Calculated properties

Pt₂Se₃S (P3̄m1) was studied in SCAN+rVV10, where its mixing enthalpy with respect to P3̄m1 PtS₂ and P3̄m1 PtSe₂ equals 4.413 meV/atom.